Computed values

## As1 N3 Zn2 (No. 36)
r²SCAN results
average volume per atom: 11.5 Å^3/atom

## intermetallic LaSc$_{4}$ (No. 139), -1.2% uniaxial strain along [001]
LDA results
average volume per atom: 25.0 Å^3/atom

## F1 La2 N1 Se1 (No. 12)
GGA-PBEsol results
average volume per atom: 21.4 Å^3/atom

## intermetallic Zr$_{3}$IrNi$_{2}$Zn$_{3}$ (No. 189)
HSE06 results
average volume per atom: 15.9 Å^3/atom